Computed values

crystal & symmetry & experiment & method & result \\
\hline
AlGaTe4Zn & I-4 & - & Boltzmann equation in r²SCAN & fractional contribution of intermode tunnelling to κ_ph at room temperature from the phonon Boltzmann equation in r2SCAN 0.67 %; max/min LTC anisotropy at room temperature (DFT-r2SCAN + BTE) 1.11; lattice contribution to the thermal conductivity along the least conducting axis at room temperature, calculated by solving the BTE with the r²SCAN functional 6.06 W m-1 K-1; r2SCAN BTE mode-averaged phonon linewidth normalized by frequency at room temperature 0.85 %; average lattice thermal conductivity at room temperature from the Boltzmann transport equation with r2SCAN 6.28 W m-1 K-1; average lattice thermal conductivity at room temperature for a grain size of 50 nm (r2SCAN) 2.4 W m-1 K-1 \\
ferroelectric LiO3Ta & - & thermal conductivity 4.2 W/(m K) (single crystal) & Boltzmann equation in r²SCAN & fractional contribution of intermode tunnelling to κ_ph at room temperature from the phonon Boltzmann equation in r2SCAN 6.26 %; max/min LTC anisotropy at room temperature (DFT-r2SCAN + BTE) 1.39; lattice thermal conductivity along the least conductive direction at room temperature (r2SCAN) 5.95 W m-1 K-1; r2SCAN BTE mode-averaged phonon linewidth normalized by frequency at room temperature 2.59 %; average lattice thermal conductivity at room temperature from the Boltzmann transport equation with r2SCAN 6.73 W m-1 K-1 \\
MnS6Ti2 & P-3m1 & - & Boltzmann equation in r²SCAN+rVV10 & fractional contribution of intermode tunnelling to κ_ph at room temperature from the phonon Boltzmann equation in r2SCAN 1.53 %; r2SCAN BTE mode-averaged phonon linewidth normalized by frequency at room temperature 4.17 % \\
hexagonal antiperovskite Ba3NSb & - & - & Boltzmann equation in r²SCAN+rVV10 & fractional contribution of intermode tunnelling to κ_ph at room temperature from the phonon Boltzmann equation in r2SCAN 9.11 %; max/min LTC anisotropy at room temperature (DFT-r2SCAN + BTE) 3.08; lattice contribution to the thermal conductivity along the least conducting axis at room temperature, calculated by solving the BTE with the r²SCAN functional 0.87 W m-1 K-1; r2SCAN BTE mode-averaged phonon linewidth normalized by frequency at room temperature 4.59 %; average lattice thermal conductivity at room temperature from the Boltzmann transport equation with r2SCAN 1.47 W m-1 K-1 \\
GaO6Sc3 & R-3 & - & Boltzmann equation in r²SCAN & fractional contribution of intermode tunnelling to κ_ph at room temperature from the phonon Boltzmann equation in r2SCAN 6.36 %; max/min LTC anisotropy at room temperature (DFT-r2SCAN + BTE) 1.09; lattice contribution to the thermal conductivity along the least conducting axis at room temperature, calculated by solving the BTE with the r²SCAN functional 12.03 W m-1 K-1; r2SCAN average phonon linewidth-to-frequency ratio at room temperature 1.5 %; average lattice thermal conductivity at room temperature from the Boltzmann transport equation with r2SCAN 12.73 W m-1 K-1 \\
HgMgSe2 & Pmn21 & - & Boltzmann equation in r²SCAN+rVV10 & fractional contribution of intermode tunnelling to κ_ph at room temperature from the phonon Boltzmann equation in r2SCAN 14.08 %; max/min LTC anisotropy at room temperature (DFT-r2SCAN + BTE) 2.47; lattice contribution to the thermal conductivity along the least conducting axis at room temperature, calculated by solving the BTE with the r²SCAN functional 0.43 W m-1 K-1; r2SCAN BTE mode-averaged phonon linewidth normalized by frequency at room temperature 6.11 %; average lattice thermal conductivity at room temperature from the Boltzmann transport equation with r2SCAN 0.74 W m-1 K-1 \\
Sr6MgSn(BO3)6 & R-3 & - & Boltzmann equation in r²SCAN & fractional contribution of intermode tunnelling to κ_ph at room temperature from the phonon Boltzmann equation in r2SCAN 18.86 %; max/min LTC anisotropy at room temperature (DFT-r2SCAN + BTE) 1.34; lattice thermal conductivity along the least conductive direction at room temperature (r2SCAN) 1.98 W m-1 K-1; r2SCAN BTE mode-averaged phonon linewidth normalized by frequency at room temperature 2.56 %; average lattice thermal conductivity at room temperature from the Boltzmann transport equation with r2SCAN 2.21 W m-1 K-1 \\
Ge3Te4 & R-3m & - & Boltzmann equation in r²SCAN+rVV10 & fractional contribution of intermode tunnelling to κ_ph at room temperature from the phonon Boltzmann equation in r2SCAN 8.85 %; r2SCAN BTE mode-averaged phonon linewidth normalized by frequency at room temperature 2.59 % \\
CdMg3Te4 & P-43m & - & Boltzmann equation in r²SCAN+rVV10 & fractional contribution of intermode tunnelling to κ_ph at room temperature from the phonon Boltzmann equation in r2SCAN 1.46 %; max/min LTC anisotropy at room temperature (DFT-r2SCAN + BTE) 1.00; vdW-corrected r2SCAN phonon thermal conductivity κ_ph in the direction of poorest heat conduction at room temperature 6.62 W m-1 K-1; r2SCAN BTE mode-averaged phonon linewidth normalized by frequency at room temperature 1.07 %; average lattice thermal conductivity at room temperature from the Boltzmann transport equation with r2SCAN 6.62 W m-1 K-1 \\
In4Te3 & Pnnm & - & Boltzmann equation in r²SCAN+rVV10 & fractional contribution of intermode tunnelling to κ_ph at room temperature from the phonon Boltzmann equation in r2SCAN 17.31 %; κ_lat anisotropy (most conductive over least conductive direction) at room temperature in r2SCAN with a dispersion correction 1.84; vdW-corrected r2SCAN phonon thermal conductivity κ_ph in the direction of poorest heat conduction at room temperature 0.49 W m-1 K-1; mean relative phonon linewidth at room temperature (dispersion-corrected r2SCAN) 3.6 %; average lattice thermal conductivity at room temperature from the Boltzmann transport equation with r2SCAN 0.67 W m-1 K-1 \\
Zn5Se4S & R3m & - & Boltzmann equation in r²SCAN & fractional contribution of intermode tunnelling to κ_ph at room temperature from the phonon Boltzmann equation in r2SCAN 1.00 %; max/min LTC anisotropy at room temperature (DFT-r2SCAN + BTE) 1.17; lattice contribution to the thermal conductivity along the least conducting axis at room temperature, calculated by solving the BTE with the r²SCAN functional 13.37 W m-1 K-1; r2SCAN BTE mode-averaged phonon linewidth normalized by frequency at room temperature 1.30 %; average lattice thermal conductivity at room temperature from the Boltzmann transport equation with r2SCAN 14.89 W m-1 K-1; average lattice thermal conductivity at room temperature for a grain size of 20 nm (r2SCAN) 3.04 W m-1 K-1 \\
BiGaO3 & Pcca & - & Boltzmann equation in r²SCAN & fractional contribution of intermode tunnelling to κ_ph at room temperature from the phonon Boltzmann equation in r2SCAN 15.50 %; max/min LTC anisotropy at room temperature (DFT-r2SCAN + BTE) 2.13; lattice contribution to the thermal conductivity along the least conducting axis at room temperature, calculated by solving the BTE with the r²SCAN functional 1.88 W m-1 K-1; r2SCAN BTE mode-averaged phonon linewidth normalized by frequency at room temperature 2.81 %; average lattice thermal conductivity at room temperature from the Boltzmann transport equation with r2SCAN 2.98 W m-1 K-1 \\
chalcopyrite CdSiAs2 & I-42d & - & Boltzmann equation in r²SCAN+rVV10 & fractional contribution of intermode tunnelling to κ_ph at room temperature from the phonon Boltzmann equation in r2SCAN 1.54 %; max/min LTC anisotropy at room temperature (DFT-r2SCAN + BTE) 1.13; lattice contribution to the thermal conductivity along the least conducting axis at room temperature, calculated by solving the BTE with the r²SCAN functional 6.83 W m-1 K-1; r2SCAN BTE mode-averaged phonon linewidth normalized by frequency at room temperature 1.01 %; isotropically averaged lattice contribution to the thermal conductivity at room temperature (vdW-corrected r2SCAN) 7.41 W m-1 K-1 \\
MgP4Si2Zn & I-4 & - & Boltzmann equation in r²SCAN & fractional contribution of intermode tunnelling to κ_ph at room temperature from the phonon Boltzmann equation in r2SCAN 0.57 %; lattice thermal conductivity anisotropy κ_max/κ_min at room temperature (r2SCAN) 1.01; lattice thermal conductivity along the least conductive direction at room temperature (r2SCAN) 19.32 W m-1 K-1; r2SCAN average phonon linewidth-to-frequency ratio at room temperature 0.7 %; average lattice thermal conductivity at room temperature from the Boltzmann transport equation with r2SCAN 19.39 W m-1 K-1 \\
CaCdSSe & P3m1 & - & Boltzmann equation in r²SCAN+rVV10 & fractional contribution of intermode tunnelling to κ_ph at room temperature from the phonon Boltzmann equation in r2SCAN 2.98 %; max/min LTC anisotropy at room temperature (DFT-r2SCAN + BTE) 1.46; lattice contribution to the thermal conductivity along the least conducting axis at room temperature, calculated by solving the BTE with the r²SCAN functional 2.71 W m-1 K-1; r2SCAN BTE mode-averaged phonon linewidth normalized by frequency at room temperature 3.31 %; average lattice thermal conductivity at room temperature from the Boltzmann transport equation with r2SCAN 3.55 W m-1 K-1 \\
Pt3Se8Ta2 & Pbam & - & Boltzmann equation in r²SCAN & fractional contribution of intermode tunnelling to κ_ph at room temperature from the phonon Boltzmann equation in r2SCAN 1.17 %; max/min LTC anisotropy at room temperature (DFT-r2SCAN + BTE) 11.31; lattice contribution to the thermal conductivity along the least conducting axis at room temperature, calculated by solving the BTE with the r²SCAN functional 1.52 W m-1 K-1; r2SCAN BTE mode-averaged phonon linewidth normalized by frequency at room temperature 0.75 %; average lattice thermal conductivity at room temperature from the Boltzmann transport equation with r2SCAN 6.93 W m-1 K-1 \\